[DFT-r2SCAN] amorphous InGaZnO4 of low density (5.24 g/cm³), H on metal at interstitial H (charge -1) (remark: such values missed their lab check, which had only other elements; a learned potential made the glass; some sites aren't minima in HSE06; some sites include a lasting rearrangement of the glass; most sites probably have a lower form): size of the quadrupole coupling C_Q of ²H (mean over the 4 sites where it's bonded to 2 In) = 0.051 MHz, size of the quadrupole coupling C_Q of ²H (mean over the 4 sites where it's bonded to 1 In and 1 Zn) = 0.045 MHz, size of the quadrupole coupling C_Q of ²H (mean over the 8 sites where it's bonded to 2 Zn) = 0.064 MHz